Calculations on a (110) slab of V3SiC in Cmcm (8.6 Å film) with HISS yield a calculated electronic band gap of 0.00 eV.
Calculations on a 2D form of In2ZrI6 in R-3 (3 layers) with r2SCAN meta-GGA yield a calculated electronic band gap of 1.53 eV.
With HSEsol, we obtain for BaIrO3 in P63mc a calculated electronic band gap of 0.00 eV. In the lab, BaIrO3 (9R, C2/m) shows an optical gap of 0.15 eV (single crystal, approximate, gap opening below the 180 K magnetic transition).
With HSE06 hybrid DFT, we obtain for a (010) slab of LaRu2B2 in Fddd (4.5 Å film) a calculated electronic band gap of 0.00 eV.
Calculations on a (100) slab of ZrNi2Cu in I4/mmm (5.7 Å film) with HSE06 hybrid DFT yield a calculated electronic band gap of 0.00 eV.
Calculations on Sc4CSn2 in I4/mmm with rVV10 yield a calculated electronic band gap of 0.00 eV.
Calculations on a (11-20) slab of Rb2NaRhBr6 in P-3m1 (11.0 Å film) with r2SCAN meta-GGA yield a calculated electronic band gap of 1.50 eV.
With HSE06 hybrid DFT, we obtain for a (110) slab of NaLi2AsO4 in Pmn21 (8.4 Å film) a calculated electronic band gap of 5.68 eV.
With HSE06 hybrid DFT, we obtain for a (001) slab of potassium nitrite in P21/c (10.1 Å film) a calculated electronic band gap of 4.46 eV.
With GGA-PBEsol, we obtain for a (11-20) slab of MoRuGe in P-6m2 (10.5 Å film) a calculated electronic band gap of 0.00 eV.
With BLYP, we obtain for a (110) slab of YPt2Ge in Pnma (7.6 Å film) a calculated electronic band gap of 0.00 eV.
Calculations on a sheet of Sc2O2ClBr in Pmm2 (2 layers) with HISS yield a calculated electronic band gap of 5.48 eV.